According to DFT (r2SCAN), LaAgMo$_2$O$_8$ (silver lanthanum molybdate) (I$\bar{4}$) has an avg. on-site spring constant k of Ag of 41 N/m, an avg. on-site spring constant k of La of 159 N/m, an avg. on-site spring constant k of Mo of 890 N/m and an avg. on-site spring constant k of O of 234 N/m.
According to r2SCAN+SOC, positive charge carriers (holes) in Sr$_2$CaO$_3$ (Fddd) has a thermopower at 600 K for a doping level of 1e+18 cm⁻³ of 808 μV K⁻¹, a thermopower at 600 K for a doping level of 1e+19 cm⁻³ of 610 μV K⁻¹, a thermopower at 600 K for a doping level of 1e+20 cm⁻³ of 413 μV K⁻¹ and a thermopower at 600 K for a doping level of 1e+21 cm⁻³ of 225 μV K⁻¹.
According to DFT (r2SCAN), NaLaTiO4 (P4/nmm) (remark: without LO-TO splitting) has an ω$_{max}$(Γ) of 914 cm-1.
According to r2SCAN+SOC, mobile electrons in Sn(NH$_2$)$_2$F$_2$ (C2/m) has a thermopower at 600 K for a doping level of 1e+18 cm⁻³ of -475 μV K⁻¹, a thermopower at 600 K for a doping level of 1e+19 cm⁻³ of -280 μV K⁻¹ and a thermopower at 600 K for a doping level of 1e+20 cm⁻³ of -111 μV K⁻¹.